{"compound": "copper indium selenide (CuInSe2)", "space_group": "Pbam", "method": "r2SCAN+rVV10", "Wulff-shape surface energy Σγ_hkl A_hkl/ΣA_hkl [J/m2]": 0.41, "fraction of the Wulff shape covered by the predominant {hkl} family [%]": 47, "flatness of the crystal's equilibrium form": 2, "elongation of the Wulff shape": 1.02, "degree of sphericity of the equilibrium crystal habit": 0.84, "nanoparticle formation energy (size 5 nm) [eV per atom]": -0.413}
{"compound": "Ti6O11", "space_group": "C2/m", "method": "r²SCAN", "Wulff-shape surface energy Σγ_hkl A_hkl/ΣA_hkl [J/m2]": 0.80, "fraction of the Wulff shape covered by the predominant {hkl} family [%]": 38, "flatness of the crystal's equilibrium form": 1.1, "elongation of the Wulff shape": 1.13, "degree of sphericity of the equilibrium crystal habit": 0.86, "nanoparticle formation energy (size 5 nm) [eV per atom]": -3.187}
{"compound": "BT2 (BaTi2O5)", "space_group": "C2", "method": "GGA-PBEsol", "Wulff-shape surface energy Σγ_hkl A_hkl/ΣA_hkl [J/m2]": 0.83, "elongation of the Wulff shape": 1.12, "degree of sphericity of the equilibrium crystal habit": 0.87, "nanoparticle formation energy (size 5 nm) [eV per atom]": -3.102}
{"compound": "Cd2Ti3B4", "space_group": "P-3m1", "method": "r2SCAN+rVV10", "Wulff-shape surface energy Σγ_hkl A_hkl/ΣA_hkl [J/m2]": 1.93, "fraction of the Wulff shape covered by the predominant {hkl} family [%]": 43, "flatness of the crystal's equilibrium form": 2.05, "elongation of the Wulff shape": 1, "degree of sphericity of the equilibrium crystal habit": 0.86, "nanoparticle formation energy (size 5 nm) [eV per atom]": -0.564}
{"compound": "Co3ZrMgCaNaSi3", "space_group": "P4/nmm", "method": "r2SCAN+rVV10", "Wulff-shape surface energy Σγ_hkl A_hkl/ΣA_hkl [J/m2]": 0.64, "fraction of the Wulff shape covered by the predominant {hkl} family [%]": 75, "flatness of the crystal's equilibrium form": 5.76, "elongation of the Wulff shape": 1, "degree of sphericity of the equilibrium crystal habit": 0.58, "nanoparticle formation energy (size 5 nm) [eV per atom]": -0.357}
{"compound": "indium metal (In)", "space_group": "I-43d", "method": "r2SCAN+rVV10", "Wulff-shape surface energy Σγ_hkl A_hkl/ΣA_hkl [J/m2]": 0.58, "flatness of the crystal's equilibrium form": 1, "elongation of the Wulff shape": 1, "degree of sphericity of the equilibrium crystal habit": 0.96, "nanoparticle formation energy (size 5 nm) [eV per atom]": 0.115, "measured": "In (I4/mmm): mean surface energy = 0.674 J/m² (high temperature, near melting point)"}
{"compound": "GeTe2", "space_group": "P21/c", "method": "r2SCAN+D4", "Wulff-shape surface energy Σγ_hkl A_hkl/ΣA_hkl [J/m2]": 0.22, "fraction of the Wulff shape covered by the predominant {hkl} family [%]": 46, "flatness of the crystal's equilibrium form": 2, "elongation of the Wulff shape": 1.32, "degree of sphericity of the equilibrium crystal habit": 0.81, "nanoparticle formation energy (size 5 nm) [eV per atom]": 0.044}
{"compound": "cadmium metal (Cd)", "space_group": "P6_3/mmc", "system": "face: (0 0 1)", "method": "r2SCAN+rVV10", "Wulff-shape surface energy Σγ_hkl A_hkl/ΣA_hkl [J/m2]": 0.60, "flatness of the crystal's equilibrium form": 1.43, "elongation of the Wulff shape": 1, "nanoparticle formation energy (size 5 nm) [eV per atom]": 0.116, "proportion of the equilibrium crystal habit covered by {0001} faces [%]": 38, "measured": "Cd (phase not stated): mean surface energy = 0.67 J/m² (573 K)"}
{"compound": "PbIn2TlHf8B6N2", "space_group": "P3m1", "method": "r²SCAN", "Wulff-shape surface energy Σγ_hkl A_hkl/ΣA_hkl [J/m2]": 0.61, "fraction of the Wulff shape covered by the predominant {hkl} family [%]": 79, "flatness of the crystal's equilibrium form": 7.35, "elongation of the Wulff shape": 1, "degree of sphericity of the equilibrium crystal habit": 0.52, "nanoparticle formation energy (size 5 nm) [eV per atom]": -0.784}
{"compound": "Cs2SiSe3", "space_group": "C2/m", "method": "r2SCAN+rVV10", "Wulff-shape surface energy Σγ_hkl A_hkl/ΣA_hkl [J/m2]": 0.23, "fraction of the Wulff shape covered by the predominant {hkl} family [%]": 36, "flatness of the crystal's equilibrium form": 1.14, "elongation of the Wulff shape": 1.21, "degree of sphericity of the equilibrium crystal habit": 0.90, "nanoparticle formation energy (size 5 nm) [eV per atom]": -1.119}
{"compound": "IrMgBa", "space_group": "P4/nmm", "method": "r2SCAN+rVV10", "remark": "with most of the surface rearranged", "Wulff-shape surface energy Σγ_hkl A_hkl/ΣA_hkl [J/m2]": 0.63, "fraction of the Wulff shape covered by the predominant {hkl} family [%]": 53, "flatness of the crystal's equilibrium form": 1.8, "elongation of the Wulff shape": 1, "degree of sphericity of the equilibrium crystal habit": 0.84, "nanoparticle formation energy (size 5 nm) [eV per atom]": -0.085}
{"compound": "Y4SiTe4", "space_group": "I4/m", "system": "face: (0 0 1)", "method": "r²SCAN", "Wulff-shape surface energy Σγ_hkl A_hkl/ΣA_hkl [J/m2]": 0.48, "fraction of the Wulff shape covered by the predominant {hkl} family [%]": 40, "flatness of the crystal's equilibrium form": 1.6, "elongation of the Wulff shape": 1, "degree of sphericity of the equilibrium crystal habit": 0.87, "nanoparticle formation energy (size 5 nm) [eV per atom]": -1.240}
{"compound": "Ge17Se2", "space_group": "R-3m", "method": "r2SCAN+rVV10", "Wulff-shape surface energy Σγ_hkl A_hkl/ΣA_hkl [J/m2]": 0.42, "fraction of the Wulff shape covered by the predominant {hkl} family [%]": 74, "flatness of the crystal's equilibrium form": 5.17, "elongation of the Wulff shape": 1, "degree of sphericity of the equilibrium crystal habit": 0.61, "nanoparticle formation energy (size 5 nm) [eV per atom]": 0.100}
{"compound": "BiRb3O3", "space_group": "P2_13", "method": "r²SCAN", "Wulff-shape surface energy Σγ_hkl A_hkl/ΣA_hkl [J/m2]": 0.30, "flatness of the crystal's equilibrium form": 1, "elongation of the Wulff shape": 1, "degree of sphericity of the equilibrium crystal habit": 0.94, "nanoparticle formation energy (size 5 nm) [eV per atom]": -1.416}
{"compound": "Ag6Cu32K", "space_group": "P-3m1", "method": "r²SCAN", "Wulff-shape surface energy Σγ_hkl A_hkl/ΣA_hkl [J/m2]": 0.61, "fraction of the Wulff shape covered by the predominant {hkl} family [%]": 67, "flatness of the crystal's equilibrium form": 3.89, "elongation of the Wulff shape": 1, "nanoparticle formation energy (size 5 nm) [eV per atom]": 0.152}
{"compound": "Mo2Ta7InN10", "space_group": "P-6m2", "method": "r2SCAN+rVV10", "Wulff-shape surface energy Σγ_hkl A_hkl/ΣA_hkl [J/m2]": 1.83, "fraction of the Wulff shape covered by the predominant {hkl} family [%]": 60, "flatness of the crystal's equilibrium form": 2.9, "elongation of the Wulff shape": 1, "degree of sphericity of the equilibrium crystal habit": 0.73, "nanoparticle formation energy (size 5 nm) [eV per atom]": -0.946}
{"compound": "Ga7K3Ge3", "space_group": "P4/nmm", "method": "r2SCAN+rVV10", "Wulff-shape surface energy Σγ_hkl A_hkl/ΣA_hkl [J/m2]": 0.40, "fraction of the Wulff shape covered by the predominant {hkl} family [%]": 59, "flatness of the crystal's equilibrium form": 2.93, "elongation of the Wulff shape": 1, "degree of sphericity of the equilibrium crystal habit": 0.74, "nanoparticle formation energy (size 5 nm) [eV per atom]": -0.116}
{"compound": "SnLi4", "space_group": "I4/m", "method": "r2SCAN+rVV10", "Wulff-shape surface energy Σγ_hkl A_hkl/ΣA_hkl [J/m2]": 0.59, "fraction of the Wulff shape covered by the predominant {hkl} family [%]": 53, "flatness of the crystal's equilibrium form": 1.03, "elongation of the Wulff shape": 1, "degree of sphericity of the equilibrium crystal habit": 0.91, "nanoparticle formation energy (size 5 nm) [eV per atom]": -0.292}
{"compound": "dicalcium ferrite (Ca2Fe2O5)", "space_group": "P-3m1", "method": "r2SCAN+U", "Wulff-shape surface energy Σγ_hkl A_hkl/ΣA_hkl [J/m2]": 0.74, "fraction of the Wulff shape covered by the predominant {hkl} family [%]": 65, "flatness of the crystal's equilibrium form": 1.17, "elongation of the Wulff shape": 1, "degree of sphericity of the equilibrium crystal habit": 0.84, "nanoparticle formation energy (size 5 nm) [eV per atom]": -2.298}